Simulation summary

crystal, symmetry, case, functional, remark, result
sigma-5 (310)[001] symmetric tilt grain boundary in fcc Cu with Ti impurity, -, one solute atom per 0.81 nm², RPBE, only its sign in r2SCAN was checked against measurements, "Rice-Wang strengthening energy per solute atom (positive = strengthening, negative = embrittling), solute left at its as-cleaved site 1.18 eV"
GaInZnO4, "R3m, no. 160", Ga-site Ca, HSE06, a further charge may be stable; not checked against measurements, most positive stable charge state 0.00 e; lowest thermodynamically stable charge state -1 e
gaseous CF3CH=CF2, -, "name: 1,1,3,3,3-pentafluoropropene", binary-encounter-Bethe (BEB) theory on Hartree-Fock orbitals with an ωB97M-V threshold, not checked against measurements, Maxwellian electron-impact ionization rate coefficient at T_e = 2 eV 5.1e-17 m³/s; Maxwellian electron-impact ionization rate coefficient at T_e = 3 eV 5.1e-16 m³/s; Maxwellian electron-impact ionization rate coefficient at T_e = 5 eV 4.5e-15 m³/s; Maxwellian electron-impact ionization rate coefficient at T_e = 10 eV 3.5e-14 m³/s
the reaction CH3OH* → CH2OH* + H* on Al-terminated Al3Ti(110), -, -, rev-vdW-DF2, not checked against measurements, "energy change of the surface reaction, each species adsorbed on its own 0.35 eV"
"CHF3 adsorbed on the clean NiSi(010) surface, indexed in the Pnma setting with b shortest", -, "coverage 0.89 per nm², intact", r2SCAN+rVV10, "not checked against measurements; the thin slab distorts; the surface is metastable, as it has a lower form", adsorption energy (negative if bound) -0.27 eV
gaseous Rh(hfac)(CO)2⁻, -, "doublet, anion of: dicarbonyl(hexafluoroacetylacetonato)rhodium", ωB97X-D3(BJ), -, ZPE 2.240 eV
distorted cubic TaN(100) without adsorbates, -, "surface Ta atom (bonded to H and 5 N; 0.5 Å below the adsorbate-free surface's top heavy atom) beside reacted HBr (split into Br (on Ta) and H (on Ta)), coverage 0.65 per nm²", RPBE ΔSCF on r2SCAN+rVV10 geometries, "its lab check passed, but had no case like this; the thin slab distorts; the surface is metastable, as it has a lower form; the slab is probably too thin, so it may be 0.4 eV off; its calibration, in a metal, may not carry over; other products may be lower", tantalum 4f7/2 electron binding energy below the Fermi level after calibration against a single experimental peak 23.64 eV
"amorphous SiO2 after drying, with 1.4 free OH/nm² and exposed, strained Si centers", -, "C atom (in C7H5CoO2; bonded to H, 2 C and Co; one of 5 alike) of reacted CoCp(CO)2 (inserted into a surface Si-O bond), coverage 0.69 per nm²", HSE06 ΔSCF on r2SCAN+rVV10 geometries, "its lab check passed, but had no case like this; one small patch, and a learned potential made the glass; the surface is metastable, as it has a lower form; other products may be lower", "C 1s binding energy (referenced to the vacuum level of the adsorbate-free surface, calibrated to one measured line) 291.17 eV"
AlN, -, "Al-site Zr, charge +1, atom: N with 4 Al at 1.91 to 1.96 Å and 1 Zr at 2.91 Å, 2.9 Å from the defect", PBEsol ΔSCF on r2SCAN geometries, such values missed their lab check, change in nitrogen 1s binding energy from its perfect-crystal value 0.77 eV
single gas-phase pair of neutral Fe and Ba atoms, -, "lowest electronic state found, relative to the separate atoms", scalar-relativistic PBE0, not checked against measurements, pair interaction energy at an interatomic distance of 1.3 Å 34.63 eV; pair interaction energy at an interatomic distance of 1.4 Å 21.51 eV; pair interaction energy at an interatomic distance of 1.5 Å 13.26 eV; pair interaction energy at an interatomic distance of 1.6 Å 8.076 eV; pair interaction energy at an interatomic distance of 1.8 Å 2.566 eV; pair interaction energy at an interatomic distance of 2 Å 0.808 eV
W, "Im-3m, no. 229", "Al solute atom at an W lattice site, coherent TB on (112),", RPBE on r2SCAN geometries, not checked against measurements, "segregation energy at the site closest to the fault plane (negative = bound) 0.088 eV; ΔE_seg (most favorable site near the fault, negative = segregation favored) -0.142 eV"
bare 4H-SiC(11-20), -, "recoil ejection of C from the surface, kick along the outward normal to the C atom, which has 3 C-Si bonds to the surface and is outermost, 1.07 nm² cell at 0 K, one trajectory after a recoil of 10.97 eV", r2SCAN molecular dynamics, -, height gained by the carbon atom after 4.13 fs 0.54 Å; height gained by the carbon atom after 8.68 fs 1.07 Å; height gained by the carbon atom after 13.15 fs 1.51 Å; height gained by the carbon atom after 19.85 fs 2.02 Å; height gained by the carbon atom after 27.96 fs 2.51 Å; height gained by the carbon atom after 39.42 fs 3.02 Å
α-Si3N4, -, "Si-site Rh, on the 6c site with 4 N neighbours at a mean 1.74 Å", DD-RSH-CAM, less sure for a partly filled d or f shell, (0/+) CTL above the VBM 1.96 eV; (0/+) CTL below the CBM 5.29 eV; (-/0) CTL above the VBM 3.01 eV; (-/0) CTL below the CBM 4.24 eV; (2-/-) CTL above the VBM 4.23 eV; (2-/-) CTL below the CBM 3.02 eV
c-In2O3, -, "V(In)-mediated Si(In) diffusion, path: the lowest for long-range travel, charge -2", r2SCAN, a rival form or path lies close; it may have changed its form; not checked against measurements, "activation energy for migration in the most favorable orientation, (001) biaxial strain of +2% 2.155 eV"
amorphous Al2O3 sandwiched between Mo(110) electrodes with 6.2 additional O atoms/nm², -, O atom (bonded to 3 Al at 1.72 to 1.82 Å; 2.4 Å from the defect's centre; 3.5 Å into the amorphous Al2O3 from the electrode's outer plane) at an O vacancy (3.9 Å into the amorphous Al2O3 from the electrode's outer plane) in a stack, r2SCAN ΔSCF, "atoms' shifts narrowly missed their lab check; one small model of the interface; the stack has a lower, rebuilt form; includes a wider rearrangement of the stack; the oxide's binding energies are probably too high", "O 1s CEBE (zero at E_F, scale calibrated to one measured line) 532.70 eV"
amorphous In-Ga-Zn oxide (In:Ga:Zn = 2:2:1), -, "O atom (bonded to 3 In and 1 Ga at 1.89 to 2.32 Å), defect-free, quenched sample 7", r2SCAN, such values missed their lab check; a learned potential made the glass, ¹⁷O quadrupole coupling constant (C_Q) -2.90 MHz; asymmetry parameter of the nuclear quadrupole interaction 0.89
baddeleyite (ZrO2), -, "Zr-site Fe, charge +2, spin 3, about C1 symmetry, nucleus: Zr with 7 O at 2.04 to 2.28 Å, 3.13 Å from the atom with the most spin", r2SCAN on HSE06 geometries, hardly checked against measurements for such a metal; the isotropic part is numerically unsure by about 3 MHz; the isotropic part lacks core polarization; in a test radical the isotropic part was over 25% off the all-electron value, a_iso(⁹¹Zr) -2.24 MHz
wurtzite GaN with Li on 4.17% of the cation sites and Nb on 4.17% of the cation sites, -, "stress-free, one quasi-random Ga44Li2Nb2N48 cell, single domain", r2SCAN+rVV10, not checked against measurements, "e33 piezoelectric coefficient 0.87 C/m2; e31 piezoelectric coefficient -0.41 C/m2; e15 piezoelectric coefficient -0.28 C/m2; substrate-clamped piezoelectric coefficient (e31,f) -0.65 C/m2"
"tetragonal (P42/nmc) phase of ZrO2 doped with Cr on 18.8% of cation sites, with 4.69% of the O sites vacant for charge compensation", -, "stress-free, one quasi-random Zr26Cr6O61 cell", r2SCAN, "the same calculation in r2SCAN+rVV10 missed its lab check; the tetragonal cell is distorted, and is tetragonal only on average", "orientationally averaged static dielectric constant, clamped cell 28.9; lowest principal low-frequency permittivity at constant strain, electronic plus ionic 23.7; middle eigenvalue of the static dielectric tensor at fixed strain 27.8; largest eigenvalue of the static dielectric tensor at fixed strain 35.3"
clean Si(001)-2×1, -, "band of the Si-Si stretch of SiH2 bonded to two Si (mixed with the motion of the slab's own bonds; the higher in wavenumber of 2 such; one mode per cell) at the reacting site after the step SiH2(g) → SiH2* (at the two atoms of one dimer (bare Si and bare Si)), 2.4 nm² cell", PBEsol, "not checked against measurements; the product may have lower forms; rough, from few k-points", in-plane IR intensity per cell (x + y) 3.7 km/mol
amorphous Ta2O5 with 4.7 OH per nm², -, "reaction C2H3O2* + H2O → AcOH + OH* at a full inhibitor layer of acetic acid (bound by AcOH + OH* → C2H3O2* + H2O; 3.9 per nm²), 1.27 nm² cell", optB88-vdW//r2SCAN+rVV10, r2SCAN+rVV10 missed its lab check on layers' densities and losses; includes a rearrangement of the surface; one patch of a glass that a learned potential made; the reference surface relaxed to a lower form; the slab has a lower form, energy barrier with respect to the adsorbed state 0.18 eV
BCl3 adsorbed on the clean Pt(111) surface, -, "coverage 0.94 per nm², intact", r2SCAN+rVV10, -, surface deformation energy 0.18 eV; E_def(adsorbate) 1.93 eV; interaction energy between the deformed adsorbate and the deformed surface -3.36 eV; nonlocal correlation contribution to the adsorption energy (dispersion) -0.53 eV; ΔZPVE upon adsorption 0.00 eV; harmonic wavenumber of the highest-frequency adsorbate mode 780 1/cm
carbon interstitial (C_i) in the vicinity of the SiO2–4H-SiC(11-20) interface, -, "0.9 Å into the 4H-SiC from interface 1, bonded to 1 C + 2 Si at charge +2, bonded to 1 C + 3 Si at charge -2", TASK, one site in one model; one charge is only metastable; a lower state of another sort isn't counted; not converged with the cell's size; the same calculation in HSE06 missed its lab check, thermodynamic charge-state transition energy (-1/-2) measured from the valence band top of 4H-SiC 3.05 eV
clean monoclinic WO3(001), -, "ordered monolayer of the carboxylic acid C3H6O2 (R-COOH → RCOO* + H*, R = ethyl, H* on a surface anion)", optB88-vdW on rev-vdW-DF2 geometries, "this kind of calculation missed its lab check; at one density or more, protons moved, so the layer isn't quite the equation's product", packing density with the lower energy per molecule (1.84 vs. 3.69) 3.69 molecules/nm²
reaction AlH3(N(CH3)3)* → AlH2(N(CH3)3)* + H* on Ru(0001) precovered with 13.8 Al per nm², -, 1.02 nm² cell, harmonic transition-state theory on r2SCAN+rVV10//rev-vdW-DF2, "the same calculation in rev-vdW-DF2 missed its lab check on clean surfaces' barriers; the surface itself rearranges; no saddle, as the path falls straight to the products; may be too fast, as any rise to the separated fragments isn't counted; further bonds break past the saddle", log10 of the fraction of gas-phase collisions with the surface that lead to reaction at 300 °C 0.0
the gas-phase dissociative electron attachment e⁻ + SnCl3(OPh) → SnCl2(OPh)⁻ + Cl, -, -, B2GP-PLYP-D3(BJ)//ωB97X-D3(BJ), not checked against measurements, thermodynamic threshold (T = 0 K) -0.64 eV
aqueous cleavage of the Si-F bond of Si(OH)3-F by water (helped by NH4⁺), -, "3 further explicit waters, etchant at 1 mol/L, associative path", DLPNO-CCSD(T)/CBS//B3LYP-D4 plus ωB97M-V/SMD solvation, "this method missed its lab check; in ωB97M-V/SMD it lies below a neighboring minimum, so is no barrier from that side", Gibbs free energy change from the isolated reactants to the second transition state (hydrogen transfer) at 25 °C 57.8 kJ/mol
single Ir adatom at a close-packed step of Rh(100), -, -, PBEsol, -, closest Rh contact distance at the base of the step 2.49 Å; Bader net atomic charge at the bottom of the step -0.13 e; magnitude of the Hirshfeld spin moment at the step's foot 0.00 Bohr magnetons
GaAs, -, "Ga-site Mn, net spin 4 μB at charge 0 and 5 μB at charge -1", DD-r2SCAN, "depends on the cell's size; such barriers missed their lab check, and real ones can be far lower", Marcus barrier for hole capture in charge state -1 0.14 eV
gaseous Rh(NH3), -, name: amminerhodium, B2GP-PLYP-D3(BJ)//ωB97X-D3(BJ), not checked against measurements; spin-contaminated; more diffuse functions might bind the anion more; the ion is at best metastable, vertical photodetachment energy of the anion 0.02 eV
gaseous InCpCl2⁺, -, "doublet, rearranged, cation of: dichloro(cyclopentadienyl)indium", ωB97X-D3(BJ), -, Hirshfeld charge q(In) 0.72 e; minimum Hirshfeld atomic charge q(Cl) -0.16 e; most positive Hirshfeld charge on a single Cl atom -0.14 e; integrated spin density on the In atom (Hirshfeld partitioning) 0.02; least positive Hirshfeld spin population of any chlorine atom 0.00; maximum Hirshfeld N_α − N_β on one Cl atom 0.01
an O vacancy holding one H in amorphous Ga-Zn oxide (Ga:Zn = 1:1), -, "charge +1, with H bonded to Zn at 1.58 Å, Zn at 1.78 Å, and 2.64 Å from the nearest O", r2SCAN, a learned potential made the glass; this method's wavenumbers just missed their lab check, highest harmonic wavenumber of H 1705 1/cm; Bader charge of H -0.40 e